clean Mo(110) surface, reaction Mo(NtBu)2(NMe2)2 → Mo(NtBu)(NMe2)2* + NtBu* (Mo(NtBu)2(NMe2)2 = bis(tert-butylimido)bis(dimethylamido)molybdenum) at a full inhibitor layer of butylphosphonic acid (bound by BuPO3H2 → PC4H10O3* + ½ H2; 5.9 per nm²), 1.54 nm² cell, gas at 10 Pa | transition-state theory on rev-vdW-DF2//r²SCAN+rVV10 (remark: not checked against measurements; a structure isn't fully relaxed; a surface atom is drawn up, over an unknown barrier; from a constrained structure, not a true saddle; its electronic state is in doubt; with estimated vibrations) | log10 of the rate constant of the reaction from the adsorbed state in s⁻¹ (250 °C): -64.2
GaN(0001) slab in which three of every four top gallium atoms carry OH and the fourth carries H2O, reaction O-H* + SiMe3(NMe2) → O-SiMe3* + HNMe2 (SiMe3(NMe2) = (dimethylamino)trimethylsilane), 1.05 nm² cell, gas at 10 Pa | transition-state theory on rev-vdW-DF2//r²SCAN+rVV10 (remark: this method missed its lab check on sticking probabilities; the polar slab has an unscreened field; the saddle may be that of another motion; the slab has a lower form; with estimated vibrations) | log10 of the rate constant of the reaction from the adsorbed state in s⁻¹ (250 °C): -5.1
bare Ru(0001), reaction Ru(tmm)(CO)3 → C7H5O3Ru* + H* (by C-H scission; Ru(tmm)(CO)3 = tricarbonyl(trimethylenemethane)ruthenium) at a full inhibitor layer of methanethiol (bound by MeSH → CH3S* + ½ H2; 6.3 per nm²), 1.57 nm² cell, gas at 10 Pa | transition-state theory on optB88-vdW//r²SCAN+rVV10 (remark: not checked against measurements; an unconfirmed saddle; the inhibitors move aside, over an unknown barrier; with estimated vibrations) | log10 of the rate constant of the reaction from the adsorbed state in s⁻¹ (250 °C): -8.8
non-crystalline Si3N4 with 4.3 surface NH2 and 4.3 surface NH per square nanometer, reaction [C5H9O2]* + HfCl4 → Cl* + [C5H9O2]HfCl3 at a full inhibitor layer of pivalic acid (bound by tBuCOOH + NH2* → C5H9O2* + NH3; 3.4 per nm²), 1.16 nm² cell, gas at 10 Pa | transition-state theory on ωB97M-V//r²SCAN+rVV10 (remark: not checked against measurements; from a constrained structure, not a true saddle; its edge-sharing tetrahedra may be unusually reactive; one patch of a glass that a learned potential made; the slab has a lower form; with estimated vibrations) | log10 of the rate constant of the reaction from the adsorbed state in s⁻¹ (250 °C): -23.2
clean Cu(111) surface, reaction HfCp(NMe2)3 → Hf(C5H5)(NMe2)2* + NMe2* (HfCp(NMe2)3 = (cyclopentadienyl)tris(dimethylamido)hafnium) at a full inhibitor layer of pyridine (bound by pyridine → C5H4N* + ½ H2; 4.7 per nm²), 1.48 nm² cell, gas at 10 Pa | transition-state theory on rev-vdW-DF2//r²SCAN+rVV10 (remark: not checked against measurements; a surface atom is drawn up, over an unknown barrier; from a constrained structure, not a true saddle; with estimated vibrations) | log10 of the rate constant of the reaction from the adsorbed state in s⁻¹ (250 °C): -23.0
amorphous SiO2 with 4.1×10¹⁴ OH/cm², reaction O-[C3H9Si]* + Hf(OtBu)4 → O-Hf(OtBu)3* + [C3H9Si]OtBu (Hf(OtBu)4 = tetrakis(tert-butoxo)hafnium) at a full inhibitor layer of (dimethylamino)trimethylsilane (bound by SiMe3(NMe2) + H* → SiC3H9* + C2H7N; 2.8 per nm²), 1.45 nm² cell, gas at 10 Pa | transition-state theory on optB88-vdW//r²SCAN+rVV10 (remark: not checked against measurements; one patch of a glass that a learned potential made; the slab has a lower form; with estimated vibrations) | log10 of the rate constant of the reaction from the adsorbed state in s⁻¹ (250 °C): -18.8
amorphous Al2O3 with 7.2×10¹⁴ OH/cm², reaction [C2H5O]* + HfCl4 → Cl* + [C2H5O]HfCl3 at a full inhibitor layer of ethanol (bound by EtOH + OH* → C2H5O* + H2O; 5.4 per nm²), less one molecule per cell,, 1.11 nm² cell, gas at 10 Pa | transition-state theory on HSE06-D3(BJ)//r²SCAN+rVV10 (remark: not checked against measurements; from a constrained structure, not a true saddle; one patch of a glass that a learned potential made; the products lie above the transition state; the slab has a lower form; with estimated vibrations) | log10 of the rate constant of the reaction from the adsorbed state in s⁻¹ (250 °C): 2.0
amorphous HfO2 with 6.7 OH per nm², reaction ZrCp(NMe2)3 → Zr(C5H5)(NMe2)2* + NMe2* (ZrCp(NMe2)3 = (cyclopentadienyl)tris(dimethylamido)zirconium), 1.19 nm² cell, gas at 10 Pa | transition-state theory on optB88-vdW//r²SCAN+rVV10 (remark: r2SCAN+rVV10 missed its lab check on sticking probabilities; a lower path may exist; includes a rearrangement of the surface; one patch of a glass that a learned potential made; the saddle may be that of another motion; with estimated vibrations) | log10 of the rate constant of the reaction from the adsorbed state in s⁻¹ (250 °C): -1.0
Cu2O(100) slab with 5.6 bridge-bonded OH per nm² (native Cu oxide model), reaction Mo(NMe2)4 → Mo(NMe2)3* + NMe2* (with further changes of bonds; Mo(NMe2)4 = tetrakis(dimethylamido)molybdenum), 1.43 nm² cell, gas at 10 Pa | transition-state theory on rev-vdW-DF2//r²SCAN+rVV10 (remark: this method missed its lab check on sticking probabilities; a lower path may exist; its electronic state is in doubt; with estimated vibrations) | log10 of the rate constant of the reaction from the adsorbed state in s⁻¹ (250 °C): 2.7
Si0.5Ge0.5(100)-(2×1):H (1 H per dimer atom), reaction Si-H* + Si2H6 → Si-SiH2(SiH3)* + H2, 1.22 nm² cell, gas at 10 Pa | transition-state theory on HSE06-D3(BJ)//r²SCAN+rVV10 (remark: r2SCAN+rVV10 missed its lab check on sticking probabilities; one random arrangement of the alloy; other bonds change too; with estimated vibrations) | log10 of the rate constant of the reaction from the adsorbed state in s⁻¹ (250 °C): -8.2
bare W(110), reaction HfCp(NMe2)3 → Hf(C5H5)(NMe2)2* + NMe2* (HfCp(NMe2)3 = (cyclopentadienyl)tris(dimethylamido)hafnium) at a full inhibitor layer of hexanethiol (bound by HexSH → C6H13S* + ½ H2; 6.1 per nm²), less one molecule per cell,, 1.48 nm² cell, gas at 10 Pa | transition-state theory on rev-vdW-DF2//r²SCAN+rVV10 (remark: not checked against measurements; from a constrained structure, not a true saddle; the inhibitors move aside, over an unknown barrier; the reference layer relaxed to a lower form; with estimated vibrations) | log10 of the rate constant of the reaction from the adsorbed state in s⁻¹ (250 °C): -79.4
amorphous MoO3 with 4.1 OH/nm² (model of the native oxide on Mo), reaction SiMe3(NMe2) → SiMe3* + NMe2* (SiMe3(NMe2) = (dimethylamino)trimethylsilane), 1.46 nm² cell, gas at 10 Pa | transition-state theory on HSE06-D3(BJ)//r²SCAN+rVV10 (remark: r2SCAN+rVV10 missed its lab check on sticking probabilities; a lower, reacted state exists; an electron probably moves on adsorption; one patch of a glass that a learned potential made; the adsorbed molecule is an ion; with estimated vibrations) | log10 of the rate constant of the reaction from the adsorbed state in s⁻¹ (250 °C): -0.2